Simulation summary

HfLi₈O₆ in #148, biaxially strained by +1.5% in the (0001) plane; AM05; calculated bandgap energy: 5.48 eV
CdSrPF in #129; B3LYP; calculated bandgap energy: 2.51 eV
Ge2Ga2Te5 in P-3m1, at 1 GPa; LDA (VWN); calculated bandgap energy: 0.00 eV
SiO₂ in #180, sheared by +3% between the [112̄0] and [11̄00] axes; HSE06@PBE; calculated bandgap energy: 7.36 eV [observed: unstrained SiO2 (phase not stated): band gap = 9.0 eV (300 K)]